First-principles data

We ran r2SCAN meta-GGA on Sc₂RuIn (No. 123) (at 4.5 GPa) and found that its ΔV/V0 is -4.068 %.
We ran r2SCAN meta-GGA on GaAl₂N₃ (No. 164) (at 4 GPa) and found that its ΔV/V0 is -1.446 %.
When bct Si (No. 139) (at 4 GPa) is calculated with HSE06 hybrid DFT, the ΔV/V0 is -3.998 %.
When Pb₄CdSTe₄ (No. 166) (at 8 GPa) is calculated with r2SCAN meta-GGA, the ΔV/V0 is -12.03 %.
When Cd₃Hg₂Zn₃S₈ (No. 156) (at 3 GPa) is calculated with HSE06 hybrid DFT, the ΔV/V0 is -4.255 %.
When hexagonal InFeO₃ (at 9 GPa) is calculated with r2SCAN meta-GGA (remark: not the ground state), the ΔV/V0 is -4.328 %.
When Bi₂O₂Se (No. 139) (at 5 GPa) is calculated with r2SCAN meta-GGA, the ΔV/V0 is -5.059 %.
We ran r2SCAN meta-GGA on AlB₄N₅ (No. 82) (at 4 GPa) and found that its ΔV/V0 is -1.150 %.
We ran r2SCAN meta-GGA on Mg2SeTe (R-3m) (at 2 GPa) and found that its ΔV/V0 is -3.193 %.
We ran HSE06 hybrid DFT on BeCN₂ (No. 119) (at 10 GPa) and found that its ΔV/V0 is -7.491 %.
We ran r2SCAN meta-GGA on GaB₂P₃ (No. 156) (at 8 GPa) and found that its ΔV/V0 is -5.460 %.
When Ga₂AlP₂Sb (No. 119) (at 3 GPa) is calculated with r2SCAN meta-GGA, the ΔV/V0 is -3.614 %.